Computed values

formula	symmetry	system	theory	greatest distance moved by any host atom [angstrom]
Ti3TaAl8	Cm	neutral N interstitial, 24-atom cell	GGA-PBEsol	0.071
GaP	R-3m	neutral interstitial Li, supercell size: 28 atoms	GGA-PBE	0.143
GeTiY	P4/nmm	neutral interstitial H, supercell size: 24 atoms	GGA-PBEsol	0.076
ordered In0.25Ga0.75Sb0.75As0.25	Amm2	neutral interstitial Cu, supercell size: 32 atoms	r2SCAN meta-GGA	0.173
L12 Co3W	-	neutral interstitial B, supercell size: 32 atoms	GGA-PBE	0.117
Hf2IMgN3	P4/mmm	neutral N self-interstitial, supercell size: 28 atoms	r2SCAN meta-GGA	0.457
RhTe	P63/mmc	neutral N interstitial, 32-atom cell	GGA-PBEsol	0.518
ordered Hf0.5Ti0.5S0.5Se1.5	P3m1	neutral Ti self-interstitial, supercell size: 24 atoms	PBE+D3(BJ)	0.105
InGa3N4	Amm2	neutral H interstitial, under -0.5% of biaxial strain in the (010) plane ({110} on the underlying cubic axes), 32-atom cell	GGA-PBE	0.193
As2BaOTi2	P4/mmm	neutral As self-interstitial, supercell size: 24 atoms	GGA-PBE	1.175
CuSe2	Pnnm	neutral Se self-interstitial, supercell size: 24 atoms	GGA-PBEsol	0.711
NbMoN2	P63/mmc	neutral H interstitial, 32-atom cell	GGA-PBE	0.103
Mg2Si	Fm-3m	neutral interstitial Cu, supercell size: 24 atoms	r2SCAN meta-GGA	0.025
TiHfCN	R3m	neutral N interstitial, 28-atom cell	GGA-PBE	0.222
GeSi2Sn3	P3m1	neutral interstitial O, supercell size: 24 atoms	GGA-PBEsol	0.518
TiNb2CN2	P-3m1	neutral H interstitial, 24-atom cell	GGA-PBE	0.189
BrCl2Li3	P3m1	neutral interstitial F, supercell size: 36 atoms	GGA-PBE	0.659
chalcopyrite MgSiAs2	I-42d	neutral Si interstitial, 32-atom cell	r2SCAN meta-GGA	0.713
PtNiCuAl3	P4mm	neutral Pt vacancy, 24-atom cell	r2SCAN meta-GGA	0.109
alpha-quartz GeO2	-	neutral interstitial F, supercell size: 27 atoms	GGA-PBEsol	0.850
ordered Zr0.25Ti0.75O2	Pm	neutral Zr self-interstitial, supercell size: 24 atoms	GGA-PBE	0.457
CGeSi2	P-4m2	neutral interstitial Li, supercell size: 32 atoms	GGA-PBEsol	0.085
Au4LaO8Rb	I-4	neutral Au self-interstitial, supercell size: 28 atoms	GGA-PBEsol	0.835
2H-S2W	P6_3/mmc	neutral interstitial O, supercell size: 24 atoms	r2SCAN+rVV10	0.112
monoclinic HfO2	P21/c	neutral O interstitial, 24-atom cell	GGA-PBE	0.679
β-NOTa	P2_1/c	neutral O self-interstitial, supercell size: 24 atoms	GGA-PBE	0.203
K2Se3	Cc	neutral Se interstitial, 30-atom cell	r2SCAN meta-GGA	2.317
NbPdS6Ta	Cm	neutral Ta self-interstitial, supercell size: 27 atoms	PBE+D3(BJ)	0.145
Al3NO3	R-3m	neutral O self-interstitial, supercell size: 28 atoms	GGA-PBE	0.576
ordered Si0.5Ge0.5	P6_3mc	neutral interstitial Li, supercell size: 32 atoms	r2SCAN meta-GGA	0.060
ordered In0.5Ga0.5N	P3m1	neutral interstitial H, -1% biaxial strain in the (0001) plane of the ordered structure, 36-atom supercell	GGA-PBE	0.597
β-BiKS2	-	neutral interstitial Cu, supercell size: 28 atoms	r2SCAN meta-GGA	0.239